Simulation summary

ordered PtIn<sub>0.75</sub>Al<sub>0.25</sub> in No. 139 by optPBE-vdW => theoretical E<sub>gap</sub> 0.00 eV
Mg<sub>4</sub>CdHgSn<sub>2</sub>Se<sub>8</sub> in No. 6 by HSE06 => theoretical E<sub>gap</sub> 1.77 eV
hexagonal trinickel nitride, ε<sub>biax</sub> = +3% in the (10-10) plane by HSE06 => theoretical E<sub>gap</sub> 0.00 eV
CsRb<sub>2</sub>RhO<sub>4</sub> in No. 119 by HSE06 => theoretical E<sub>gap</sub> 1.31 eV